DFT results

| Formula | Space group | Theory | Electron mobility at 300 K (mean over directions) [cm²/(V s)] | Hole mobility at 300 K (mean over directions) [cm²/(V s)] |
|---|---|---|---|---|
| NaInTe2 | C2 | PBEsol on HSE06 bands + spin-orbit coupling | 442.3 | 26.79 |